We ran ωB97M-V//ωB97X-D3(BJ) on the gas-phase dissociative ionization e⁻ + Mo(NtBu)(NMe2)2 → Mo(NtBu)(NMe2) + NMe2⁺ + 2 e⁻ (remark: not checked against measurements; a ground state's spin is unsure; the ion is taken intact, though it has a lower isomer) and found that its thermochemical threshold E_th(0 K) is 11.94 eV.
When the reaction O(surface) + Br2(g) → 2 Br(surface) + 1/2 O2(g) on initially bare wurtzite ZnO(10-10), after replacing 0.7 O per nm² by 2 Br each (1.34 nm² cell) is calculated with HSE06//r2SCAN+rVV10 (remark: not checked against measurements), the mean energy change of the reaction on going from zero to this coverage is -0.99 eV.
We ran r2SCAN on w-InN with a 180° domain wall on (21-30) (array of kinks spaced 2.5 cells apart on an IDB*, wall moves as the kinks move, -2% equibiaxial strain in the (0001) plane) (remark: not checked against measurements; one structure has almost no gap) and found that its domain wall energy is 264.6 mJ/m² and its domain-wall sideways-motion barrier per unit area (entire wall advancing one step) is 168.4 mJ/m².
We ran transition-state theory on HSE06-D3(BJ)//r2SCAN+rVV10 on B2H6 adsorbed on 2×1-reconstructed Si(100) with both atoms of each dimer terminated by one Cl apiece (10 Pa gas pressure, 1.18 nm² cell) (remark: not checked against measurements) and found that its log10 θ_mol,eq (fractional, non-reactive) at 250 °C is -8.6.
When the gas-phase ligand exchange via proton transfer MoCl5 + CH3CH(CH3)OH → Mo(CH3CH(CH3)O)Cl4 + HCl is calculated with transition-state theory with Eckart tunneling on PW6B95-D3(BJ)//ωB97X-D3(BJ) (remark: the same calculation in ωB97M-V missed its lab check on rates), the base-10 logarithm of the limiting high-pressure rate constant k_∞ in cm³ molecule⁻¹ s⁻¹ at 100 °C is -15.4, the base-10 logarithm of the limiting high-pressure rate constant k_∞ in cm³ molecule⁻¹ s⁻¹ at 200 °C is -15.4, the base-10 logarithm of the limiting high-pressure rate constant k_∞ in cm³ molecule⁻¹ s⁻¹ at 300 °C is -15.4 and the base-10 logarithm of the limiting high-pressure rate constant k_∞ in cm³ molecule⁻¹ s⁻¹ at 400 °C is -15.4.
We ran transition-state theory on PBE0-D3(BJ) on the gas-phase reaction PH2(OiPr) → PH2(OH) + propene (remark: not checked against measurements) and found that its log10 of the high-pressure-limit unimolecular rate constant k∞ in s⁻¹ at 200 °C is -12.1, its log10 of the high-pressure-limit unimolecular rate constant k∞ in s⁻¹ at 300 °C is -7.5 and its log10 of the high-pressure-limit unimolecular rate constant k∞ in s⁻¹ at 400 °C is -4.3.
We ran RPBE//r2SCAN+rVV10 on the etch step *MoOF3 + *F → MoOF4(g) (the Mo is an adatom, and takes F from the terrace) on Mo(110) with 3.6×10¹⁴ cm⁻² F adsorbed on the terrace (lateral cell area of 1.12 nm²) (remark: not checked against measurements) and found that its reaction energy with the product kept adsorbed in its lowest-energy geometry found is 0.41 eV.
When an extra Mo atom at an interstitial site inside free-standing Janus monolayer MoSSe in the 2H phase is calculated with rev-vdW-DF2 (remark: the same atoms are lower as another defect; such values missed their lab check), the (0/-) acceptor level above the valence band is 1.62 eV, the (0/-) acceptor level below the conduction band is -0.01 eV, the ε(0/-1) vs. vacuum is -4.24 eV, the (-/2-) double acceptor level above the valence band is 2.10 eV, the (-/2-) double acceptor level below the conduction band is -0.48 eV and the ε(-1/-2) vs. vacuum is -3.76 eV.